zinc-blende GaAs [F-43m], interstitial C, charge 0, spin 1, about Cs symmetry, nucleus: As with 1 C at 1.84 Å and 2 Ga at 2.41 Å, 1.84 Å from the atom with the most spin by HSE06 -> eQV_zz/h at the ⁷⁵As nucleus 87.5 MHz, asymmetry parameter η 0.03, spin density integrated over the atom's Voronoi cell 0.643 electrons, l = 0 projected spin population in the atom's PAW sphere 0.007 electrons, net p-electron spin within the atom's projector augmented-wave sphere 0.300 electrons, d contribution to the site's PAW-sphere spin magnetisation 0.015 electrons